| compound | symmetry | system | method | result |
|---|---|---|---|---|
| Cd4HgS2Se3 | R3m | (11-20) face, slab thickness = 8.5 Å | HSE12 | E_vac − E_VBM 6.47 eV |
| ordered In0.2Al0.8N | I-4 | (100) face, slab thickness = 14.2 Å | HSE06 | E_vac − E_VBM 6.55 eV |
| AuSn5Sb4 | I4/mmm | - | PET-OMAD-S (machine-learned potential) | elastic stiffness constant C11 85.21 GPa; elastic stiffness constant C12 59.56 GPa; elastic stiffness constant C13 24.55 GPa; elastic stiffness constant C33 132.4 GPa; elastic stiffness constant C44 -4.06 GPa |
| LaNi2Ga | R-3m | - | LDA | calculated band gap Eg 0.00 eV |